| Formula | Symmetry | System | Functional | Mean atomic volume [Å³ per atom] |
|---|---|---|---|---|
| ordered Sn$_{0.25}$Ge$_{0.75}$Se | Pm, No. 6 | -0.75% strain applied along the [010] axis | rev-vdW-DF2 | 24 |
| B5P3As2 | R3m | - | MACE-MPA-0 (machine-learned potential) | 13 |
| InBP$_2$ | P$\bar{4}$m2, No. 115 | - | r2SCAN+rVV10 | 18 |
| defect chalcopyrite zinc thiogallate | - | - | GGA-PBE | 22 |
| ordered InP$_{0.5}$As$_{0.5}$ | I$\bar{4}$2d, No. 122 | +1% strain applied along the [001] axis | GGA-PBEsol | 27 |
| thorium antimonide (Th$_5$Sb$_3$) | P6$_3$/mcm, No. 193 | under 4 GPa | PET-MAD-S 1.6 (machine-learned potential) | 29 |
| copper nickel antimonide (Cu$_2$NiSb) | Fm$\bar{3}$m, No. 225 | - | optB88-vdW | 15 |
| erbium nickel boride (Er$_4$Ni$_2$B$_5$) | Pmm2, No. 25 | - | GGA-PBE | 16 |